| crystal | space group | theory | result |
|---|---|---|---|
| ordered ScPtGe₀.₅Si₁.₅ | No. 8 | DFT (r2SCAN) | ε″ (interband, 0.5 eV) 25; ε″ (interband, 0.75 eV) 25; ε″ (interband, 1 eV) 31; ε″ (interband, 1.25 eV) 29; ε″ (interband, 1.5 eV) 27; ε″ (interband, 2 eV) 23 |
| Sc3C2Sb | P63/mmc | DFT (r2SCAN) | ε″ (interband, 0.5 eV) 13; ε″ (interband, 0.75 eV) 13; ε″ (interband, 1 eV) 14; ε″ (interband, 1.25 eV) 9.9; ε″ (interband, 1.5 eV) 8.2; ε″ (interband, 2 eV) 14 |
| ordered FeRh₂Ga₀.₅Al₀.₅ | No. 123 | DFT (r2SCAN) | ε″ (interband, 3 eV) 22; ε″ (interband, 5 eV) 6.1 |
| CaLa₃Zn₃ | No. 65 | DFT (r2SCAN) | ε″ (interband, 3 eV) 7.0; ε″ (interband, 5 eV) 4.8 |
| ScCoNiIn | F-43m | DFT (r2SCAN) | ε″ (interband, 3 eV) 10; ε″ (interband, 5 eV) 8.7 |
| Ni₂Pt₂Cu | No. 71 | DFT (r2SCAN) | ε″ (interband, 0.5 eV) 93; ε″ (interband, 0.75 eV) 79; ε″ (interband, 1 eV) 63; ε″ (interband, 1.25 eV) 43; ε″ (interband, 1.5 eV) 33; ε″ (interband, 2 eV) 21 |
| Zr₃Cu₄Ge₂ | No. 189 | DFT (r2SCAN) | ε″ (interband, 3 eV) 13; ε″ (interband, 5 eV) 11 |
| Ti₂Cu | No. 139 | DFT (r2SCAN) | ε″ (interband, 0.5 eV) 52; ε″ (interband, 0.75 eV) 49; ε″ (interband, 1 eV) 36; ε″ (interband, 1.25 eV) 37; ε″ (interband, 1.5 eV) 31; ε″ (interband, 2 eV) 29 |
| ordered Mg₁.₅Zn₄.₅Pd | No. 71 | DFT (r2SCAN) | ε″ (interband, 0.5 eV) 124; ε″ (interband, 0.75 eV) 72; ε″ (interband, 1 eV) 51; ε″ (interband, 1.25 eV) 33; ε″ (interband, 1.5 eV) 26; ε″ (interband, 2 eV) 19 |
| NiAu₆Zn₅ | No. 71 | DFT (r2SCAN) | ε″ (interband, 3 eV) 8.3; ε″ (interband, 5 eV) 4.7 |
| Mg₁₂ZnGa₃ | No. 123 | DFT (r2SCAN) | ε″ (interband, 3 eV) 7.1; ε″ (interband, 5 eV) 1.2 |
| Sc2HfN3 | P-3m1 | DFT (r2SCAN) | ε″ (interband, 0.5 eV) 35; ε″ (interband, 0.75 eV) 6.4; ε″ (interband, 1 eV) 2.2; ε″ (interband, 1.25 eV) 0.94; ε″ (interband, 1.5 eV) 0.48; ε″ (interband, 2 eV) 0.18 |